[HSE06 on r2SCAN geometries] amorphous InGaZnO4, In atom (with a share of the trapped electrons; neighbours O at 2.15, 2.25, 2.29 and 2.31 Å; nearest metal Zn at 2.88 Å; 2.98 Å from the defect) at interstitial H (charge -1; as a hydroxyl; nearest metals Zn at 2.3 Å, Ga at 2.3 Å, Ga at 2.5 Å, Ga at 2.6 Å and Zn at 2.9 Å) (remark: such values missed their lab check, which had only other elements; a learned potential made the glass; it may ionize in a larger cell; metals trap two of the electrons, and in HSE06 such forms are almost never as stable as charge +1): C_Q(¹¹⁵In) = -290 MHz, asymmetry parameter of the nuclear quadrupole interaction = 0.47